At the r2SCAN+rVV10 level, Mg2(PO4)Cl [Pna21] shows a shear modulus G of 41 GPa and a Young's modulus of 105 GPa.
According to DFT-HSE06, Ni16Ti7SiO32 [P-43m] (remark: the magnetic order is undecided) has a maximum local moment m_max of 1.71 Bohr magnetons and a μ_0M_s of 0.00 T.
At the r2SCAN+rVV10 level, an Y2C2Te(31-1) slab [C2/c] shows a surface energy of 0.77 J/m2.
According to DFT-HSE06, TlAg3Ga20S32 [I-42m] has a theoretical energy band gap of 1.88 eV.
According to RPBE, a Hf4ZrC4(001) slab [I4/m] has a DFT-RPBE CO adsorption energy of -2.482 eV.
According to DFT-r2SCAN, a K2PtAs2(010) slab [Cmcm] has a surface energy of 0.26 J/m2.
According to DFT-r2SCAN, FePd6 [C2/m] has an atomic volume of 14.6 Å3/atom.
At the DFT-r2SCAN level, a PrAl2Si2(0001) slab [P-3m1] shows a surface energy of 0.89 J/m2.
According to DFT-r2SCAN, Zr4AgN2 [Cmcm] has a bulk modulus K of 173 GPa.
According to r2SCANh, Cu16InB15Se32 [I-4] has a ΔHf of -0.24 eV/atom.
According to DFT-r2SCAN, ilmenite sodium bismuthate has a theoretical smallest direct band-gap energy Eg,dir of 1.86 eV.
At the r2SCAN+U level, NiTa2O6 (nickel tantalate) [P-1] shows a bulk modulus K of 96 GPa.
At the r2SCAN+rVV10 level, Ca3La3Pt4 [R-3] shows an average surface energy γ_avg of the Wulff particle of 0.946 J/m2, an area fraction of the dominant facet family in the Wulff shape of 38 %, a flatness of the Wulff construction of 1, an elongation of the crystal's equilibrium form of 1.05, an equilibrium crystal shape (ECS) sphericity Ψ of 0.95 and a ΔEf (5 nm particle) of -0.767 eV/atom.
According to DFT-r2SCAN, Ba2CdAs2 [Ibam] has a net magnetization of 0.00 Bohr magnetons per atom.
At the r2SCAN+rVV10 level, Zn4BeS5 [I-4] shows a ΔHf of -1.02 eV/atom.
According to derived from HSE06, and from the study of doping limits (r2SCAN, against HSE06's band edges), ErAsTe [Pnma] has a Fermi energy range ΔEF between the two doping limits of 1.27 eV.